Compound; Case; Functional; Remark; ¹⁷O quadrupole coupling C_Q (eQV_zz/h) [MHz]
indium zinc oxide (amorphous, 2 In per 1 Zn); "O atom (bonded to 3 In; 2.77 Å from the defect) at an O vacancy holding two H (charge 0; as two H on metals; the missing O was bonded to 2 In and 2 Zn; nearest metals Zn at 2.1 Å, In at 2.3 Å, In at 2.5 Å, In at 3.0 Å and Zn at 3.3 Å)"; HSE06 on r2SCAN geometries; "such values missed their lab check; a learned potential made the glass; includes a lasting rearrangement of the glass"; 5.23